Simulation summary

Task: estimate the optB86b-vdW result for 2H-SnS₂ (P3̄m1) ((0001)-plane biaxial strain: +2%).
Answer: mean electron mass 0.40 m_e

Task: estimate the GGA-PBE result for AlBAs2 (R3m).
Answer: mean electron mass 0.12 m_e

Task: estimate the PBE+rVV10L+U result for CdGeN₂ (R3̄m) (using the ZnGeN₂ cell parameters).
Answer: mean electron mass 0.63 m_e

Q: What does PBE+D3 give for β-SiC (+2% [110] uniaxial strain) (remark: doubtful)?
A: The mean electron mass is 0.30 m_e.
Experimentally, unstrained SiC (zincblende, F-43m) has an electron mass of 0.31 m_e.

Task: estimate the GGA-PBE result for MgCN₂ (R3̄m) (+2.4% biaxial strain in (0001), no Poisson relaxation).
Answer: mean electron mass 0.92 m_e

Task: estimate the r²SCAN result for CsSnP (P4/nmm).
Answer: mean electron mass 1.17 m_e

Q: What does LAK give for the potassium tantalum oxide KTaO₃ (Pm3̄m) (at p = 20 GPa)?
A: The mean electron mass is 0.42 m_e.
In the lab, KTaO3 (perovskite, Pm-3m) at ambient pressure shows an electron mass of 0.8 m_e (density-of-states, Seebeck coefficient).

Task: estimate the GGA-PBEsol result for rutile SnO2 (P42/mnm) (-2.4% biaxial strain in the (001) plane, other dimensions held).
Answer: mean electron mass 0.20 m_e
When unstrained SnO2 (rutile, P42/mnm) is measured, the electron mass is 0.24 m_e.